Cs2IO4Cl (P4/mmm), no spin | r2SCAN | E_form -1.03 eV atom⁻¹
USbAs (P4/nmm) | PBE | E_form -0.51 eV atom⁻¹
orthorhombic lithium cadmium vanadate (Cmcm) | r²SCAN+U | E_form -2.18 eV atom⁻¹
hexagonal TlYLi (P-62m) | r2SCAN | E_form -0.41 eV atom⁻¹
monoclinic Ir2AsPS2 (P21) | r2SCAN | E_form -0.78 eV atom⁻¹
tetragonal Ag4Lu (I4/m) | r2SCAN | E_form -0.20 eV atom⁻¹
trigonal lutetium oxyselenide (P-3m1) | HSE06 | E_form -3.20 eV atom⁻¹
N3S4Br (Cmcm) | r²SCAN+D4 | E_form 0.40 eV atom⁻¹
cubic GaIrTaLi (F-43m) | r2SCAN | E_form -0.66 eV atom⁻¹
rhombohedral EuCa2SbO6 (R3) | r2SCAN | E_form -2.72 eV atom⁻¹
tetragonal VTiBa2O6 (P4/mmm) | r2SCAN | E_form -3.17 eV atom⁻¹
Ba6FeO7 (Immm) | r²SCAN+U | E_form -2.67 eV atom⁻¹
rhombohedral PbPdRh3Gd (R3m) | r2SCAN | E_form -0.29 eV atom⁻¹
monoclinic IrCaBO5 (C2/c) | r2SCAN | E_form -2.00 eV atom⁻¹
Ca2VCo2Ge5 (Ibam) | r2SCAN | E_form -0.38 eV atom⁻¹
NaLiO (P4/nmm) | r²SCAN+rVV10 | E_form -1.69 eV atom⁻¹
monoclinic TiAs2S5 (C2) | r²SCAN+rVV10 | E_form -0.62 eV atom⁻¹
monoclinic MoB2O6 (P2) | r2SCAN | E_form -2.29 eV atom⁻¹
tetragonal Mg10Ba3Cs4P10 (I4/mmm) | LAK | E_form -0.91 eV atom⁻¹
LuIr2Al (Fm-3m) | r2SCAN | E_form -0.92 eV atom⁻¹
monoclinic CaNa2O2 (Cc) | r2SCAN | E_form -1.98 eV atom⁻¹
Cs4RaU3O12 (Fmm2) | r2SCAN | E_form -2.95 eV atom⁻¹
Fe2TiO4 (I41/a) | r²SCAN+U | E_form -2.25 eV atom⁻¹; vs experiment: Fe2TiO4 (spinel, Fd-3m): formation enthalpy -2.21 eV/atom (298 K)
Na2LiNbF6 (P21/c) | r2SCAN | E_form -3.02 eV atom⁻¹